Calculated properties

SrGa₂S₂Se₂ [#66], neutral Ga vacancy, 42-atom cell, from the pure elements
functional: PET-OMat-S+D3(BJ) (machine-learned potential)
energy of formation: 3.97 eV

Mn10FeOs [P1]
functional: PBEsol
polycrystalline longitudinal sound velocity: 7.155 km s⁻¹
transverse sound velocity v_t of the polycrystalline aggregate: 3.895 km s⁻¹
Debye temperature from elastic constants: 588.5 K

HgGa₄As₄S [#160], (112̄0)-oriented surface, 8.0 Å film
functional: HSEsol
EA: 3.74 eV

CoNi₂Zn [#123], (110)-oriented surface, 5.3 Å film
functional: PBEsol
total magnetic moment per atom: 0.65 Bohr magnetons per atom